Calculated properties

Na3Ag2 [P4/mmm]
functional: PET-OMat-S (machine-learned potential)
formation energy: 0.01 eV/atom

TiCrAlC [P-6m2], P3m1 order with 0% unlike pairs
functional: GGA-PBEsol
formation energy: -0.48 eV/atom

PbSnSTe [R3m]
functional: GGA-PBE
formation energy: -0.39 eV/atom

TiMo [Pm-3m]
functional: GGA-PBEsol
remark: doubtful: it includes the strain energy of another functional's geometry
formation energy: -0.04 eV/atom

KLaTi2O6 [Amm2]
functional: r²SCAN
formation energy: -3.35 eV/atom

ScGe2SbTe5 [P3m1]
functional: rSCAN
remark: doubtful: it includes the strain energy of another functional's geometry
formation energy: -0.42 eV/atom

Pt3Cd3Ge2 [Pmm2]
functional: GGA-PBE
remark: doubtful: it includes the strain energy of another functional's geometry
formation energy: -0.09 eV/atom

Ga3Al2N2Sb3 [R3m]
functional: PBE+D3
formation energy: -0.02 eV/atom

Mn6InSn [P-6m2]
functional: GGA-PBE
remark: not the ground state
formation energy: 0.20 eV/atom

half-Heusler HfNiSi
functional: r²SCAN
remark: doubtful: it includes the strain energy of another functional's geometry
formation energy: -0.85 eV/atom

Al7Mo [Pm-3]
functional: PET-MAD-S 1.6 (machine-learned potential)
formation energy: -0.13 eV/atom

Nb6WC2N5 [P3m1]
functional: AM05
remark: doubtful: it includes the strain energy of another functional's geometry
formation energy: -0.87 eV/atom

CsAg3S2 [C2/m]
functional: PBEsol+D3(BJ)
formation energy: -0.55 eV/atom

Y2Sc3N5 [C2/m]
functional: GGA-PBEsol
formation energy: -1.96 eV/atom

Dy3AlN [Pm-3m]
functional: MACE-MPA-0 (machine-learned potential)
formation energy: -0.95 eV/atom

CSi3O8 [Fmm2]
functional: MACE-MPA-0 (machine-learned potential)
formation energy: -2.37 eV/atom

CsLiClBr [R3m]
functional: r²SCAN
remark: doubtful: it includes the strain energy of another functional's geometry
formation energy: -1.94 eV/atom

Sc3InGa2N6 [P3m1]
functional: r²SCAN
formation energy: -1.13 eV/atom

SnSi4C5 [R3m]
functional: GGA-PBEsol
formation energy: 0.04 eV/atom

MgIn2GeO6 [R3]
functional: SevenNet-l3i5 (machine-learned potential)
formation energy: -1.82 eV/atom

Ba3ZrTi2O9 [Cmm2]
functional: r²SCAN
formation energy: -3.47 eV/atom

Ga5AlN3Sb3 [Pm]
functional: PET-OMAD-S (machine-learned potential)
formation energy: -0.11 eV/atom

KBaMnO3 [Cmce]
functional: PBE+U
formation energy: -2.22 eV/atom

RhCu3 [Cmme]
functional: vdW-DF
formation energy: 0.08 eV/atom